Calculated properties

According to r2SCAN meta-GGA, O8Pb3Sr2 (space group C2/m, No. 12) has a conduction-band effective mass of 0.37 m₀.
At the SG4 level, La3LuO9Y2 (space group P3m1, No. 156) (-2.25% (10-10) biaxial strain) (remark: doubtful) shows a directionally averaged hole effective mass (harmonic mean) of 3.756 m₀.